Simulation summary

Within r2SCAN+rVV10, a (10$\bar{1}$0)-cut slab of B4 (wurtzite, P63mc) AlN with 6 cationic layers and vacuum on both sides (3×2 cell, bare, doped with 1 La for Al per 92 Å² cell, dopants in the middle layers) (remark: not checked against measurements) is found to have a mean CN_eff(La) of 4.0, a mean distance from La to its bonded neighbours of 2.284 Å, a mean La Bader charge of 1.79 e and a mean bond-vector change far from the dopant atoms of 0.02 Å. Within r2SCAN+rVV10, a free-standing (001) film of 6 cation layers cut from antipolar orthorhombic (Pbca) Hf0.5Zr0.5O2 (indexed on a 10.0 × 5.2 × 5.1 Å cell, Hf and Zr in alternate planes, bare, doped with 1 La for Hf and 1 interstitial H per 53 Å² cell, dopants in the second cation layer) (remark: not checked against measurements) is found to have a mean CN_eff(La) of 6.5, a mean distance from La to its bonded neighbours of 2.460 Å, a mean La Bader charge of 2.19 e, a d$_{min}$(La–H) of 3.21 Å and a mean bond-vector change far from the dopant atoms of 0.03 Å. a T-phase (P42/nmc) ZrO$_2$ (101) film with 6 layers of metal ions and vacuum on both sides (indexed on a 3.6 × 3.6 × 5.2 Å cell, with 2 H2O taken up on each face, doped with 1 La for Zr and 1 interstitial H per 45 Å² cell, dopants in the outermost cation layer) was studied in r2SCAN+rVV10 (remark: not checked against measurements; includes a lasting rearrangement of the host), where its mean CN_eff(La) equals 7.6, its mean distance from La to its bonded neighbours equals 2.482 Å, its mean La Bader charge equals 2.21 e, its d$_{min}$(La–H) equals 3.08 Å and its mean bond-vector change far from the dopant atoms equals 0.01 Å.